Al₅CoTaTi₃ (space group P4mm) by DFT (PBEsol) -> density of states within about 0.4 eV of the Fermi energy 0.717 states/eV per atom
HfPb₅BaO₈ (space group Immm) by r2SCAN meta-GGA -> E_form -1.86 eV atom⁻¹
edgarite (FeNb₃S₆), Zn_Fe defect, 1-in-4 replacement by HISS -> total spin moment m_s of the cell 2.697 Bohr magnetons, maximum site-projected spin moment 1.918 Bohr magnetons
AuGa (space group P63/mmc), (10-10) surface, 10.0 Å film by HSEsol -> work function φ 4.25 eV
Nb2AlC MAX phase (space group P63/mmc), Mn substituting for Al, 1 in 8 by r2SCAN meta-GGA -> density of states within about 0.4 eV of the Fermi energy 0.380 states/eV per atom, spin polarisation near the Fermi level 1.85 %, total spin moment m_s of the cell 4.048 Bohr magnetons, maximum site-projected spin moment 4.165 Bohr magnetons
AuV₄C₂S (space group P6̄m2) by optPBE-vdW -> density of states within about 0.4 eV of the Fermi energy 0.676 states/eV per atom
BiAgBaSe₃ (space group P2₁/m) by SevenNet-l3i5 (machine-learned potential) -> E_form -0.89 eV atom⁻¹
Cu₂SiSe₃ (space group Imm2), (010)-oriented surface, film 11.5 angstroms in thickness by r²SCAN+D3(BJ)-ATM -> surface energy 0.41 J m-2
Pt2CuGa (space group P4/mmm) by OFR2 -> calculated energy gap 0.00 eV
InGaO2 (space group R-3m), (10-10) surface, 5.2 Å film by DFT-LDA -> work function φ 5.85 eV
Zn₄Mg (space group C2/m), Al_Zn defect (site 1 of 2), 1-in-24 replacement by DFT (PBEsol) (remark: doubtful) -> density of states within about 0.4 eV of the Fermi energy 0.300 states/eV per atom
ScTi3 (space group P63/mmc), neutral Ti vacancy, 24-atom cell, Ti-rich by HSE06 hybrid DFT (remark: doubtful: it includes the strain energy of another functional's geometry) -> defect formation energy 2.35 eV
NiPt₅Fe₆ (space group Immm) by DFT (PBEsol) -> bulk elastic modulus 230 GPa
GaAgSc (space group P6̄m2), Hᵢ[0] defect, 36-atom supercell, elemental reference states by PET-OMAD-S (machine-learned potential) -> defect formation energy 0.11 eV
Y₆As₂P₃Bi (space group C2) by LAK (remark: doubtful: it includes the strain energy of another functional's geometry) -> ΔE_mix vs. C2/m Y₆As₅Bi and C2/m Y₆P₅Bi 5.707 meV atom⁻¹
SnAg₂RaSe₄ (space group I222), (100)-oriented surface, film 10.5 angstroms in thickness by BEEF-vdW (remark: doubtful: the cells may differ in a second way, such as a distortion that only some of them made, so their differences needn't come from the stated change) -> valence band maximum below the vacuum level 5.44 eV
In₂SSe₂ (space group C2/m) by HSE06+D3(BJ) -> CBM effective mass 0.16 mₑ
Mn2CoAl3 (space group P4/mmm), Ge substituting for Al (12-fold site), 1 in 12 by DFT-LDA -> density of states within about 0.4 eV of the Fermi energy 0.526 states/eV per atom, spin polarisation near the Fermi level -29.99 %, total spin moment m_s of the cell 18.26 Bohr magnetons, maximum site-projected spin moment 2.423 Bohr magnetons
PtAg3 (space group Pm-3m) by DFT (PBEsol) -> average volume per atom 16.1 Å3/atom
PtScY (space group P31m), Hf_Y defect, 1-in-9 replacement by HSE06 hybrid DFT -> density of states within about 0.4 eV of the Fermi energy 0.687 states/eV per atom
BaTlO6I (space group P312), neutral Tl interstitial, 27-atom cell by DFT (PBEsol) -> total spin moment m_s of the cell 0.926 Bohr magnetons, maximum site-projected spin moment 0.167 Bohr magnetons
IrPd2AgO6 (space group R3) by r2SCAN meta-GGA -> bulk elastic modulus 160 GPa
V₄ZrHf (space group F4̄3m), Na_Hf defect, 1-in-4 replacement by r2SCAN meta-GGA -> substitution energy E_sub 2.10 eV
Sn3Si4C3 (space group Cm), neutral Sn vacancy (site 1 of 3), 30-atom cell, from the pure elements by r2SCAN meta-GGA (remark: doubtful: a label or description may not fit the structure that was computed) -> defect formation energy -1.20 eV
Al₃Pt₂ (space group P3̄m1), Hf_Al defect (6-fold site), 1-in-18 replacement by optB88-vdW -> density of states within about 0.4 eV of the Fermi energy 0.221 states/eV per atom
InCu₄Mn (space group P6₃mc), (101̄0)-oriented surface, film 12.7 angstroms in thickness by HSE06 hybrid DFT -> density of states within about 0.2 eV of the Fermi energy 0.276 states/eV per atom, spin polarisation near the Fermi level -1.88 %
B1 NbC, W_Nb defect, 1-in-16 replacement by mBEEF -> density of states within about 0.4 eV of the Fermi energy 0.350 states/eV per atom
CaBaLi₂P₂ (space group P3̄m1), (112̄0)-oriented surface, film 4.4 angstroms in thickness by SCAN+rVV10 -> valence band maximum below the vacuum level 3.14 eV
YLi₃As₂ (space group P3̄m1), (101̄0)-oriented surface, film 10.9 angstroms in thickness by HSE06 hybrid DFT -> valence band maximum below the vacuum level 4.21 eV
In₃Se₂S₂ (space group C2/m), (001)-oriented surface, film 13.3 angstroms in thickness by HSE06 hybrid DFT -> calculated energy gap 0.00 eV
Mg₂SrH₆ (space group P4/mmm), Au_Mg defect, 1-in-8 replacement by PET-OMat-S+D3(BJ) (machine-learned potential) -> substitution energy E_sub 2.64 eV
Cu₂YLiP₂, (101̄0) slab, ca. 14 Å thick by r2SCAN meta-GGA -> density of states within about 0.2 eV of the Fermi energy 0.097 states/eV per atom